r2SCAN-D4//ωB97X-D3(BJ) predicts that the gas-phase dissociation phenol → Ph + OH (remark: not checked against measurements) has a bond dissociation energy (BDE) at 0 K of 4.53 eV.
RPBE on rescaled rev-vdW-DF2 geometries predicts that interstitial O in the subsurface of Si-terminated NbSi2(10-12) (least strongly bound atom of the O adlayer (4.9 nm⁻², 5 per cell), lowest-energy site at a depth of up to 2.15 Å, other adatoms remaining on the surface) (remark: the same calculation in rev-vdW-DF2 missed its lab check on pure metals) has an E − E(O on surface) of 1.77 eV.
scalar-relativistic r2SCAN gives the isolated neutral Sr–Sb diatomic system (lowest electronic state located, positive if the negative end points away from Sb) a net electric dipole at a pair distance of 0.3 Å of -1.15 D, a net electric dipole at a pair distance of 0.35 Å of -3.16 D, a net electric dipole at a pair distance of 0.4 Å of 0.05 D, a net electric dipole at a pair distance of 0.45 Å of 0.19 D, a net electric dipole at a pair distance of 0.5 Å of -2.51 D and a net electric dipole at a pair distance of 0.6 Å of -3.66 D.
r2SCAN+rVV10 predicts that In-doped polar orthorhombic Hf0.5Zr0.5O2 (Pca2₁) with In on 12.5% of cation sites and charge-compensating vacancies on 3.12% of O sites (zero stress, single Hf14Zr14In4O62 SQS cell, homogeneous polarization switching with polar and spacer layers interchanged) has a V/N_cation at the transition state of 33.89 Å3 and a calculated band gap E_g (at the transition state) of 3.9 eV.
harmonic transition-state theory on optB88-vdW//rev-vdW-DF2 predicts that the elementary step RhF5* + AlH3F* → RhHF5* + AlH2F* on Al/Rh-terminated RhAl(110) (remark: the same calculation in rev-vdW-DF2 missed its lab check on barriers; the surface itself rearranges; only an estimate, as no saddle converged; further bonds break past the saddle) has a 300 °C reverse rate constant per site at unit coverages, log10(k/s⁻¹) of 13.1.
ωB97M-V//PBE0-D3(BJ) gives the gas-phase reaction HfH(OMe)3 → Hf(OMe)3 + H (remark: not checked against measurements) a bond dissociation energy at 298 K (as an enthalpy) of 339.3 kJ mol⁻¹, a Δ_rG (298 K, 1 bar) of 295 kJ mol⁻¹, a Δ_rG (500 K, 1 bar) of 264 kJ mol⁻¹ and a Δ_rG (700 K, 1 bar) of 233 kJ mol⁻¹.
LAK on r2SCAN geometries gives an O atom (bonded to 2 Ga and 1 Zn at 1.81 to 1.98 Å) in low-density amorphous InGaZnO4 (4.75 g/cm³) (non-defective cell, melt-quench realization 4) (remark: such values missed their lab check; a learned potential made the glass) a ¹⁷O quadrupolar coupling constant C_Q of 3.95 MHz.
rev-vdW-DF2 predicts that an ordered monolayer of the phosphonic acid C12H27O3P (R-PO(OH)2 → RPO3H* + ½ H2, R = dodecyl) on adsorbate-free Mo(110) surface (4.09 molecules/nm², 2 per cell) has a no. of gauche bonds in tails of 0 per cell, an average number of bonds to the surface of 3 per molecule and an average distance from the adsorbate's O to the surface Mo atoms it is bonded to of 2.28 Å.
ωB97M(2)//PBE0-D3(BJ) gives the gas-phase reaction Cu(OMe) → CuH + HCHO (remark: not checked against measurements) a single-step barrier height in enthalpy at 298 K of 106.6 kJ mol⁻¹.
ωB97M-V//r2SCAN+rVV10 gives CO2 adsorbed on hydroxylated rutile SnO2(110), with 4.7 terminal OH and 4.7 bridging OH per nm² (coverage 0.78 per nm², intact) (remark: not checked against measurements; depends on the slab's thickness) an E_ads (negative for stable adsorption) of -0.32 eV.
HSE06 on r2SCAN geometries gives an O atom (neighbours Ga at 1.82 Å (which has 3 O), Ga at 1.90 Å (4 O), Ga at 1.96 Å (5 O); 2.89 Å from the defect) at an O vacancy (charge +1; the missing O was bonded to 2 Ga and 1 Zn; nearest metals Ga at 1.9 Å, Zn at 2.0 Å, Ga at 2.2 Å, Ga at 3.2 Å and Ga at 3.5 Å) in amorphous gallium zinc oxide with an atomic Ga:Zn ratio of 2:1 (remark: not checked against measurements; a learned potential made the glass; this form is never the stable one in HSE06) an A_iso(¹⁷O) of -67.0 MHz, a smallest-magnitude principal value of the ¹⁷O hyperfine tensor of -52.0 MHz, a ¹⁷O hyperfine principal value (intermediate in magnitude) of -53.0 MHz and a largest-magnitude principal component of the oxygen-17 hyperfine interaction of -96.0 MHz.
DFT-LDA predicts that La-doped polar orthorhombic Hf0.5Zr0.5O2 (Pca2₁) with La on 6.25% of cation sites and charge-compensating vacancies on 1.56% of O sites ((001) film, biaxial strain ε = +1%, one Hf15Zr15La2O63 quasirandom cell, lowest-lying unconstrained +P to −P path found, 32 f.u.) (remark: not checked against measurements) has a switching barrier E_b of 26.5 meV per formula unit.